{"compound": "MgTe", "space_group": "R-3m", "system": "two-dimensional structure, 3 ML", "method": "DFT (LDA)", "electron affinity [eV]": 3.5}